Calculated properties

Calculations on a Hf atom (bonded to 3 N and 5 C, and to Si of the surface) of intact adsorbed HfCp(NMe2)3 on bare Si(100), with buckled dimers (p(2×2)) (coverage 0.85 per nm²) with r²SCAN+rVV10 (remark: partly dissociated, with a bond stretched by over 18%) yield a minimum Hf–N bond length of 2.06 Å, a Hf-N bond length (max) of 2.50 Å, a minimum Hf–C bond length of 2.53 Å, a Hf-C bond length (max) of 2.58 Å, an adsorbate–surface Hf–Si bond length of 2.98 Å and a vertical position with respect to the top non-H surface atom prior to adsorption of 2.2 Å.
Calculations on a Hf atom (in C7H20HfN3; bonded to 3 N, and to 2 O of the surface) of the adsorbed product of the step O-Hf(NEtMe)3* + MeNH2 → O-Hf(NHMe)(NEtMe)2* + HNEtMe (earlier: Hf(NEtMe)4 binds at O-H and loses NEtMe as HNEtMe) on hydroxylated α-cristobalite SiO2(101) (single silanols, 4.9 OH/nm²) (coverage 0.61 × 10¹⁴ cm⁻²) with r²SCAN+rVV10 (remark: the product may have lower forms) yield a minimum Hf–N bond length of 2.02 Å, a Hf-N bond length (max) of 2.11 Å, a min. Hf-O bond length (to surface) of 1.98 Å, a longest Hf–O bond length to the surface of 2.51 Å and a vertical position with respect to the top non-H surface atom prior to adsorption of 1.4 Å.
With r²SCAN+rVV10, we obtain for a Hf atom (bonded to 4 N, and to O of the surface) of intact adsorbed Hf(NMe2)4 on bare MgO(100) (coverage 0.71 per nm²) a minimum Hf–N bond length of 2.07 Å, a Hf-N bond length (max) of 2.15 Å, an adsorbate–surface Hf–O bond length of 2.23 Å and a vertical position with respect to the top non-H surface atom prior to adsorption of 2.6 Å.
With r²SCAN+rVV10, we obtain for a Hf atom (in C8H25HfN4; bonded to 4 N, and to O of the surface) of reacted Hf(NMe2)4 (turned into C8H25HfN4 (with H from the slab, on O)) on OH-terminated 4H-SiC(0001) (one OH per surface Si atom) (coverage 1.02 × 10¹⁴ cm⁻²) (remark: an idealized termination; other products may be lower) a minimum Hf–N bond length of 2.06 Å, a Hf-N bond length (max) of 2.28 Å, an adsorbate–surface Hf–O bond length of 2.15 Å and a vertical position with respect to the top non-H surface atom prior to adsorption of 2.3 Å.
With r²SCAN+rVV10, we obtain for a Hf atom (bonded to 3 N and 5 C, and to N of the surface) of intact adsorbed HfCp(NMe2)3 on bare TiN(100) (coverage 0.86 per nm²) a minimum Hf–N bond length of 2.16 Å, a Hf-N bond length (max) of 2.29 Å, a minimum Hf–C bond length of 2.60 Å, a Hf-C bond length (max) of 2.70 Å, an adsorbate–surface Hf–N bond length of 2.31 Å and a vertical position with respect to the top non-H surface atom prior to adsorption of 2.6 Å.
Calculations on a Hf atom (bonded to 4 N and C, and to 2 O of the surface) of intact adsorbed Hf(NEtMe)4 on monoclinic HfO2(-111) hydroxylated to 2.3 bridged and 2.3 terminal OH groups/nm² (coverage 0.76 × 10¹⁴ cm⁻²) with r²SCAN+rVV10 yield a minimum Hf–N bond length of 2.11 Å, a Hf-N bond length (max) of 2.37 Å, a d_Hf-C of 2.65 Å, a min. Hf-O bond length (to surface) of 2.15 Å, a longest Hf–O bond length to the surface of 2.28 Å and a vertical position with respect to the top non-H surface atom prior to adsorption of 1.1 Å.
Calculations on a Hf atom (in H4HfN2; bonded to 2 N, and to 4 N of the surface) of the adsorbed product of the step N-H* + N-Hf(NH2)3* → (N)2Hf(NH2)2* + NH3 (earlier: HfCl4 binds at N-H and loses Cl as HCl, then NH3 replaces the grafted group's Cl with NH2, releasing HCl (three times)) on β-Si3N4(0001) termination carrying 6.0 NH2 + 6.0 NH per nm² (coverage 0.67 × 10¹⁴ cm⁻²) with r²SCAN+rVV10 (remark: the product may have lower forms) yield a minimum Hf–N bond length of 2.07 Å, a Hf-N bond length (max) of 2.10 Å, a min. Hf-N bond length (to surface) of 2.08 Å, a longest Hf–N bond length to the surface of 2.60 Å and a vertical position with respect to the top non-H surface atom prior to adsorption of 0.5 Å.
With r²SCAN+rVV10, we obtain for a Hf atom (in C11H24HfN3, which has no bond to the surface; bonded to 3 N and 5 C) of reacted HfCp(NMe2)3 (turned into C11H24HfN3 (with H from the slab, with no bond to the surface)) on (0001) surface of ruthenium with every fcc hollow occupied by one hydrogen atom (coverage 0.99 × 10¹⁴ cm⁻²) (remark: other products may be lower) a minimum Hf–N bond length of 1.99 Å, a Hf-N bond length (max) of 2.31 Å, a minimum Hf–C bond length of 2.47 Å, a Hf-C bond length (max) of 2.52 Å and a vertical position with respect to the top non-H surface atom prior to adsorption of 4.7 Å.
Calculations on a Hf atom (in C6H18HfN3; bonded to 3 N, and to 2 O of the surface) of the adsorbed product of the step Hf(NMe2)4 → Hf(NMe2)3* + NMe2* on bare hexagonal La2O3(0001) (coverage 0.83 per nm²) with r²SCAN+rVV10 (remark: the product may have lower forms) yield a minimum Hf–N bond length of 2.08 Å, a Hf-N bond length (max) of 2.16 Å, a min. Hf-O bond length (to surface) of 1.97 Å, a longest Hf–O bond length to the surface of 2.19 Å and a vertical position with respect to the top non-H surface atom prior to adsorption of 2.3 Å.
Calculations on a Hf atom (in C8H23HfN4; bonded to 4 N) of reacted Hf(NMe2)4 (split into C8H23HfN4 (on W) and H (on W)) on clean W(110) surface (coverage 0.88 × 10¹⁴ cm⁻²) with r²SCAN+rVV10 (remark: other products may be lower) yield a minimum Hf–N bond length of 2.08 Å, a Hf-N bond length (max) of 2.16 Å and a vertical position with respect to the top non-H surface atom prior to adsorption of 2.6 Å.
Calculations on a Hf atom (in C6H18HfN3; bonded to 3 N, and to 2 Mo of the surface) of the adsorbed product of the step Hf(NMe2)4 → Hf(NMe2)3* + NMe2* on clean Mo(110) surface (coverage 0.89 × 10¹⁴ cm⁻²) with r²SCAN+rVV10 (remark: the product may have lower forms) yield a minimum Hf–N bond length of 2.05 Å, a Hf-N bond length (max) of 2.16 Å, a min. Hf-Mo bond length (to surface) of 2.82 Å, a longest Hf–Mo bond length to the surface of 3.49 Å and a vertical position with respect to the top non-H surface atom prior to adsorption of 2.5 Å.
Calculations on a Hf atom (in C6H18HfN3; bonded to 3 N, and to 3 Ir of the surface) of the adsorbed product of the step Hf(NMe2)4 → Hf(NMe2)3* + NMe2* on clean Ir(111) surface (coverage 0.98 × 10¹⁴ cm⁻²) with r²SCAN+rVV10 (remark: the product may have lower forms) yield a minimum Hf–N bond length of 2.05 Å, a Hf-N bond length (max) of 2.13 Å, a min. Hf-Ir bond length (to surface) of 2.58 Å, a longest Hf–Ir bond length to the surface of 2.84 Å and a vertical position with respect to the top non-H surface atom prior to adsorption of 2.3 Å.
Calculations on a Hf atom (in C6H18HfN3; bonded to 3 N, and to 3 O of the surface) of the adsorbed product of the step Hf(NMe2)4 → Hf(NMe2)3* + NMe2* on clean monoclinic ZrO2(-111) slab (coverage 0.75 × 10¹⁴ cm⁻²) with r²SCAN+rVV10 (remark: the product may have lower forms) yield a minimum Hf–N bond length of 2.03 Å, a Hf-N bond length (max) of 2.21 Å, a min. Hf-O bond length (to surface) of 1.98 Å, a longest Hf–O bond length to the surface of 2.32 Å and a vertical position with respect to the top non-H surface atom prior to adsorption of 1.1 Å.